{"formula": "AgCuMn2As2 (silver copper manganese arsenide)", "sg": "Pm, #6", "case": "+1.5% uniaxial strain along [100]", "xc": "GGA-PBE", "lattice constant a [Å]": 7.261, "lattice constant b [Å]": 3.611, "lattice constant c [Å]": 7.890, "density [g/cm³]": 7.374, "mean distance to the nearest neighbour [Å]": 2.498, "shortest distance from As to its first shell of neighbours [Å]": 2.410}
{"formula": "YScAuGa intermetallic", "sg": "P-42m, #111", "xc": "GGA-PBEsol", "density [g/cm³]": 8.083, "mean distance to the nearest neighbour [Å]": 2.972, "lattice constant a [Å]": 6.874, "lattice constant c [Å]": 6.967}
{"formula": "Na6SiWO8", "sg": "P2", "case": "+1% biaxial strain in the (100) plane", "xc": "GGA-PBEsol", "volume [Å³ per atom]": 11.9}
{"formula": "CdPbSeTe", "sg": "P3m1, #156", "xc": "MACE-MPA-0 (machine-learned potential)", "elastic constant C11 [GPa]": 36.39, "elastic constant C12 [GPa]": 19.47, "elastic constant C13 [GPa]": 19.58, "elastic constant C33 [GPa]": 45.69, "elastic constant C44 [GPa]": -0.07}
{"formula": "As2GaIn2Sb", "sg": "Cm, #8", "case": "+1.6% biaxial strain in the (100) plane", "xc": "r²SCAN", "longest distance from As to its first shell of neighbours [Å]": 2.679, "strain normal to the (100) plane [%]": -0.922}
{"formula": "NaMgF3", "sg": "Pnma", "case": "+1.5% uniaxial strain along [100]", "xc": "r²SCAN", "calculated band gap [eV]": 7.93}
{"formula": "C3N3Ru2Ta4", "sg": "P-62m, #189", "case": "+1.5% biaxial strain in the (10-10) plane", "xc": "PET-OMAD-S (machine-learned potential)", "volume [Å³ per atom]": 10.7}
{"formula": "MoFeB", "sg": "Fmmm", "xc": "GGA-PBE", "formation energy [eV per atom]": -0.19}
{"formula": "Ge3O12Pb3W", "sg": "R3, #146", "xc": "PET-OMat-S (machine-learned potential)", "bulk modulus [GPa]": 27}
{"formula": "AuCu2 intermetallic", "sg": "P-3m1, #164", "xc": "PET-OMAD-S (machine-learned potential)", "volume [Å³ per atom]": 13.6}
{"formula": "Nb3TiSe8 (niobium titanium selenide)", "sg": "C2/m, #12", "xc": "SevenNet-l3i5 (machine-learned potential)", "shear modulus (Hill average) [GPa]": 38.73, "Young's modulus (Hill average) [GPa]": 96.94}
{"formula": "NaCl-type CdTe", "xc": "RPBE", "density of states within about 0.2 eV of the Fermi level [states/eV per atom]": 0.422, "mean Fermi velocity [10⁵ m/s]": 5.205}
{"formula": "Na3S4Sb", "sg": "I-43m, #217", "case": "-2% uniaxial strain along [111]", "xc": "HSE06@PBE", "calculated smallest direct gap [eV]": 2.981}
{"formula": "GeBi2STe3", "case": "sheet, +4.5% uniaxial strain in its plane, at right angles to a shortest lattice vector", "xc": "GGA-PBE", "energy relative to the unstrained cell [meV/atom]": 10.10, "uniaxial stress, positive in tension [N/m]": 3.075}
{"formula": "CoAgSn2 intermetallic", "sg": "Pmn21, #31", "xc": "r²SCAN", "remark": "doubtful: it includes the strain energy of another functional's geometry", "formation energy [eV per atom]": 0.26}
{"formula": "K2PdCl4 (potassium palladium chloride)", "sg": "P4/mmm, #123", "case": "+1.2% biaxial strain in the (100) plane", "xc": "PET-OMAD-S (machine-learned potential)", "energy relative to the unstrained cell [meV/atom]": 0.791, "mean in-plane stress, positive in tension [GPa]": 0.354}